Simulation summary

Mg3In4Al3SnSbN12 (space group P1); r2SCAN meta-GGA; calculated direct band gap 1.55 eV
CrMoO4 (space group C2/m); r2SCAN+U; free energy of adsorption ΔG_ads of OH 0.27 eV; η_OER 0.42 V; ΔG(OH* → O*) 1.49 eV; absolute difference between 1.6 eV and the free energy change of the OH-to-O step 0.11 eV
(30-32) ErScNi surface (space group P-62m), non-spin-polarized; r2SCAN meta-GGA; γ_surf 1.35 J/m2
CuAl2PS2 (space group I-4m2); the study of doping limits (r2SCAN, against HSE06's band edges); E_pin(p-type) − E_VBM 0.44 eV; n-type dopability limit below the conduction-band minimum (CBM) 0.67 eV; minimum of the electron and hole doping limits 0.44 eV
BiAs3O6 (space group R-3m); HSE06 hybrid DFT; calculated direct band gap 4.82 eV; calculated Eg (with SOC) 4.34 eV; density 4.63 g/cm³; energy above the convex hull of competing phases 28 meV atom⁻¹
Ag3(SO4)4 (space group I-42d); r2SCAN meta-GGA; density 4.06 g/cm³; energy above the convex hull of competing phases 57 meV atom⁻¹; E_coh per atom 3.80 eV atom⁻¹
FePt (space group Pmma); r2SCAN meta-GGA; maximum magnetic moment on an individual atom 3.33 Bohr magnetons; saturation magnetisation μ_0M_s 1.51 T; magnitude of the spin polarization at the Fermi level 51 %; FM stabilisation energy against the most favourable competing order 16 meV per magnetic atom; vs experimental value: FePt (CuAuI type, P4/mmm): ordered moment = 2.8 μB (for Fe, 300 K, atomically ordered); FePt (P4/mmm): saturation magnetisation = 1.43 T (298 K)
V14N15 (space group P-6m2); DFT (PBEsol); B0 357 GPa
(01-12) NiSnP2S6 surface (space group R3); r2SCAN+rVV10; γ_surf 0.22 J/m2
Al2W3N6 (space group P63/mcm); a learned potential, on a structure that the potential relaxed and DFT didn't; MLIP-relaxed volume (no DFT relaxation) 9.64 Å³/atom; energy of formation ΔEf from a machine-learned interatomic potential at the geometry optimized with that potential rather than DFT -0.862 eV atom⁻¹; ML-potential decomposition energy (negative if stable, structure relaxed by the potential and not by DFT) -33 meV atom⁻¹
PtAlSi (space group P4/nmm); r2SCAN meta-GGA; modulus of rigidity 32.7 GPa; Young's modulus E 91.9 GPa
CsRbWMo2Tc3Sb3Se3 (space group P21/m); HSEsol; calculated direct band gap 0.45 eV; density 6.78 g/cm³; energy above the convex hull of competing phases 78 meV atom⁻¹
MgMoO3 (space group P-1); r2SCANh; volume 10.3 Å³/atom
Al3SbP2 (space group Cmc21), (110) surface; r2SCAN+rVV10; γ_surf 0.87 J/m2
Ca4ScSn3 (space group I4/mcm); r2SCAN meta-GGA; B0 41 GPa
K2AgSbS3 (space group P213); r2SCAN+rVV10; density 3.48 g/cm³; energy above the convex hull of competing phases 25 meV atom⁻¹; E_coh per atom 3.27 eV atom⁻¹
(01-12) Pd12Ag6Tl surface (space group R-3); r2SCAN meta-GGA; γ_surf 1.42 J/m2
Zr2Ta2C3N (space group I4/mmm); r2SCAN meta-GGA; B0 281 GPa
MgWN2 (space group P21/m); r2SCAN meta-GGA; net magnetic moment μ 0.00 μB per atom
ZnAl2Te4 (space group Pnma), H_i center; r2SCAN, against HSE06's band edges (remark: relaxed again to a volume 8% larger than its try's); depth of the donor charge transition level from the CBM 1.18 eV; acceptor level position above Ev 0.99 eV; depth ΔE of the deepest defect level from the closer of Ec and Ev 0.99 eV; ΔE_form(H_i, q = +1) at the VBM 0.62 eV
Be20PoS19 (space group I-4); HSE06 hybrid DFT; calculated VBM–CBM gap 3.44 eV
NaGeS2 (space group P-1); HSE06 hybrid DFT; net magnetic moment μ 0.00 μB per atom
V4WMo3O22 (space group Cc); r2SCAN+U; volume 13.1 Å³/atom
Li2InGaSi2Te2Se6 (space group P1); r2SCAN+rVV10; density 4.33 g/cm³; energy above the convex hull of competing phases 25 meV atom⁻¹; E_coh per atom 3.55 eV atom⁻¹